DFT results

## Fe3Ag3Au2 in P4/mmm
DFT (r2SCAN) results
remark: the magnetic order is undecided
magnetic moment: 0.0 Bohr magnetons per atom

## AcN in Fm-3m
r²SCANh results
magnetic moment: 0.0 Bohr magnetons per atom